Computed values

At the HSE06 level, an aluminum–gold defect pair (Al_Si–Au_Si) in Si-I (charge -1, spin 1/2, about Cs symmetry, nucleus: Si with 4 Si at 2.36 Å, 3.82 Å from the atom with the most spin, mean of 2 alike) shows a Voronoi spin population of the atom of 0.032 electrons, a s contribution to the site's PAW-sphere spin magnetisation of 0.003 electrons, an integrated p spin density inside the atomic PAW sphere of 0.012 electrons and a d-orbital spin population in the atom's PAW sphere of 0.001 electrons.